Calculated properties

| Compound | System | Theory | Remark | Result |
|---|---|---|---|---|
| hydroxylated α-cristobalite SiO2(101) with 4.9 single silanols per nm² | etch step H(g) → H (on its neighbour O), with none of the surface's bonds parted (the first reaction of H• near the Si-O back bond of (*O)2(*S)SiF; S in place of one of the site's O neighbours), lateral cell area of 1.63 nm² | r2SCAN+rVV10 | - | atomic charge of the reacting O atom at the transition state from Bader analysis -1.56 e; atomic charge of the reacting H atom at the transition state from Bader analysis 0.27 e |
| amorphous Si2N2O slab bearing NH2 (1.7 nm⁻²), OH (3.4 nm⁻²) and NH (3.4 nm⁻²) | reaction O-H* + BCl3 → O-BCl2* + HCl, lateral cell area: 1.18 nm² | r2SCAN+rVV10 | one patch of a glass that a learned potential made; the slab has a lower form | atoms-in-molecules (AIM) charge of the reacting O atom at the transition state -1.68 e; atoms-in-molecules (AIM) charge of the reacting H atom at the transition state 0.51 e; atoms-in-molecules (AIM) charge of the reacting N atom at the transition state -1.45 e; atoms-in-molecules (AIM) charge of the reacting B atom at the transition state 2.21 e; atoms-in-molecules (AIM) charge of the reacting Cl atom at the transition state -0.70 e |
| amorphous-like RuO2 layer on Ru(0001) with 3.8 surface OH per nm² (modelling Ru's native oxide) | reaction O-H* + Ru(tmm)(CO)3 → O-Ru(CO)3(tmm·H)* (Ru(tmm)(CO)3 = tricarbonyl(trimethylenemethane)ruthenium) at a full inhibitor layer of (dimethylamino)trimethylsilane (bound by SiMe3(NMe2) + H* → SiC3H9* + C2H7N; 2.5 per nm²), less one molecule per cell,, lateral cell area: 1.57 nm² | r2SCAN+rVV10 | one patch of a glass that a learned potential made; other bonds change too | atoms-in-molecules (AIM) charge of the reacting O atom at the transition state -0.92 e; atoms-in-molecules (AIM) charge of the reacting H atom at the transition state 0.36 e; atoms-in-molecules (AIM) charge of the reacting Ru atom at the transition state 0.85 e; atoms-in-molecules (AIM) charge of the reacting C atom at the transition state -0.26 e |
| amorphous Al2O3 with 7.2 OH/nm² | reaction O-H* + MoO2Cl2 → O-MoO2Cl* + HCl at a full inhibitor layer of benzotriazole (bound by benzotriazole + OH* → C6H4N3* + H2O; 3.6 per nm²), less one molecule per cell,, lateral cell area: 1.11 nm² | r2SCAN+rVV10 | one patch of a glass that a learned potential made; the slab has a lower form | atoms-in-molecules (AIM) charge of the reacting O atom at the transition state -1.35 e; atoms-in-molecules (AIM) charge of the reacting H atom at the transition state 0.55 e; atoms-in-molecules (AIM) charge of the reacting Mo atom at the transition state 2.57 e; atoms-in-molecules (AIM) charge of the reacting Cl atom at the transition state -0.66 e |
| amorphous HfO2 with 6.7 OH/nm² | reaction O-H* + Hf(MeCp)2Me(OMe) → O-Hf(MeCp)2(OMe)* + CH4 (Hf(MeCp)2Me(OMe) = methoxo(methyl)bis(methylcyclopentadienyl)hafnium) at a full inhibitor layer of (dimethylamino)trimethylsilane (bound by SiMe3(NMe2) + H* → SiC3H9* + C2H7N; 2.5 per nm²), less one molecule per cell,, lateral cell area: 1.19 nm² | r2SCAN+rVV10 | a spectator ligand has slipped on or left its metal; an unconfirmed saddle; one patch of a glass that a learned potential made | atoms-in-molecules (AIM) charge of the reacting O atom at the transition state -1.29 e; atoms-in-molecules (AIM) charge of the reacting H atom at the transition state 0.46 e; atoms-in-molecules (AIM) charge of the reacting Hf atom at the transition state 2.42 e; atoms-in-molecules (AIM) charge of the reacting C atom at the transition state -0.46 e |
| OH-covered Cu2O(100) (5.6 bridging OH per nm²), a model for native Cu oxide | reaction O-H* + MoCl5 → O-MoCl4* + HCl at a full inhibitor layer of butanethiol (bound by BuSH + OH* → C4H9S* + H2O; 5.6 per nm²), less one molecule per cell,, lateral cell area: 1.43 nm² | r2SCAN+rVV10 | - | atoms-in-molecules (AIM) charge of the reacting O atom at the transition state -1.12 e; atoms-in-molecules (AIM) charge of the reacting H atom at the transition state 0.41 e; atoms-in-molecules (AIM) charge of the reacting Mo atom at the transition state 1.95 e; atoms-in-molecules (AIM) charge of the reacting Cl atom at the transition state -0.39 e |
| amorphous TiO2 with 4.1 OH per nm² | reaction Ru(tmm)(CO)3 → Ru(tmm)(CO)2* + CO (Ru(tmm)(CO)3 = tricarbonyl(trimethylenemethane)ruthenium) at a full inhibitor layer of acetic acid (bound by AcOH + OH* → C2H3O2* + H2O; 4.1 per nm²), 1.46 nm² cell | r2SCAN+rVV10 | an unconfirmed saddle; one patch of a glass that a learned potential made | atoms-in-molecules (AIM) charge of the reacting O atom at the transition state -1.04 e; atoms-in-molecules (AIM) charge of the reacting Ru atom at the transition state 0.88 e; atoms-in-molecules (AIM) charge of the reacting C atom at the transition state 1.17 e |
| fluorinated wurtzite ZnO(0001), with 5.6 bridging F per nm² | etch step *ZnF + HF(g) → *ZnF-F + H (on 1 O) (HF splitting its H-F bond), before the step, one O at the site has bonded Zn neighbors at 1.93, 1.93, 1.93 and 1.98 Å, simulation cell area 1.08 nm² | r2SCAN+rVV10 | the polar slab has an unscreened field; charges from the smooth valence density | Bader effective charge of the reacting O atom at the reaction's saddle point -1.29 e; Bader effective charge of the reacting Zn atom at the reaction's saddle point 1.31 e; Bader effective charge of the reacting F atom at the reaction's saddle point -0.76 e; Bader effective charge of the reacting H atom at the reaction's saddle point 0.65 e |
| Ru(0001) + 1.0 O nm⁻² (terrace) | etch step *RuO2 + *O → RuO3(g) (the Ru is an adatom, and takes O from the terrace), lateral cell area of 1.01 nm² | r2SCAN+rVV10 | - | atomic charge of the reacting O atom at the transition state from Bader analysis -0.87 e |